| Crystal | Theory | Remark | Result |
|---|---|---|---|
| Fm-3m CaS(100) on C2/c ZrMo2O8(001) | r2SCAN+rVV10 | - | ideal work of separation 0.648 J/m²; minimum distance across the interface d_min 2.26 Å; interface dipole barrier -0.851 eV |
| tetragonal PbClF(001) deposited on tetragonal BiOI(001) | r2SCAN+rVV10 | - | ideal work of separation 0.328 J/m²; minimum distance across the interface d_min 3.80 Å; interface dipole barrier 0.516 eV |
| cubic BaF₂(111) deposited on rhombohedral MoS₂(0001) | r2SCAN+rVV10 | - | ideal work of separation 0.266 J/m²; minimum distance across the interface d_min 2.92 Å; interface dipole barrier 0.132 eV |
| cubic Rh(110) deposited on cubic NiSi₂(110) | r2SCAN+rVV10 | - | ideal work of separation 4.60 J/m²; minimum distance across the interface d_min 2.42 Å; work function of Rh minus that of NiSi₂ -0.155 eV |
| cubic HoRh(110) deposited on cubic CaS(100) | r2SCAN+rVV10 | this method failed a lab check: work of separation | ideal work of separation 0.909 J/m² |
| trigonal CaSb₂O₆(101̄1) deposited on tetragonal Bi₂O₂Se(112) | r2SCAN+rVV10 | - | ideal work of separation 0.885 J/m²; minimum distance across the interface d_min 2.00 Å; interface dipole barrier 0.769 eV |
| P63mc AlN(0001)B on F-43m GaN(111)A | r2SCAN+rVV10 | - | ideal work of separation 6.22 J/m²; minimum distance across the interface d_min 1.92 Å; interface dipole barrier -1.05 eV |
| Fm-3m KCl(100) on I-42d ZnSnSb2(110), fit 3 | r2SCAN+rVV10 | - | ideal work of separation 0.217 J/m²; minimum distance across the interface d_min 2.65 Å; interface dipole barrier -1.07 eV |
| cubic ZnGa₂O₄(110) deposited on cubic InP(110) | r2SCAN+rVV10 | - | ideal work of separation 1.22 J/m²; minimum distance across the interface d_min 2.20 Å; interface dipole barrier 0.559 eV |
| Fm-3m K2Te(110) on Fm-3m Rb2Se(110), fit 2 | r2SCAN+rVV10 | - | ideal work of separation 0.590 J/m²; minimum distance across the interface d_min 3.35 Å; interface dipole barrier 0.639 eV |
| cubic perovskite-type KMgF₃(110) covered by Pt(001) | r2SCAN+rVV10 | this method failed a lab check: a work of adhesion's change between two substrates | ideal work of separation 0.590 J/m²; work of adhesion (capped at twice the metal surface energy) 0.587 J/m²; angle of contact 140 deg |
| Fm-3m TiN(100) on Pm-3m AuZn(100), fit 4 | r2SCAN+rVV10 | - | ideal work of separation 1.48 J/m²; minimum distance across the interface d_min 2.49 Å; work function of TiN minus that of AuZn -2.22 eV |